| Compound | Space group | System | Theory | Remark | Result |
|---|---|---|---|---|---|
| cubic PtCo | Pm3̄m, no. 221 | - | AM05 | doubtful | mean carrier speed at the Fermi energy 2.261 10⁵ m/s |
| monoclinic Cu₅In₃O₄ | Cm, no. 8 | biaxial ε_∥ = -3%, (010) plane | SevenNet-0 (machine-learned potential) | - | volume 15.9 Å³/atom |
| BiSbS3 | - | sheet | PBE | - | theoretical minimum direct band gap 0.987 eV |
| orthorhombic GeSiO₄ | Cmmm, no. 65 | under uniaxial strain of +3% in the [010] direction, other dimensions fixed | HSE06 | - | theoretical band-gap energy 4.29 eV |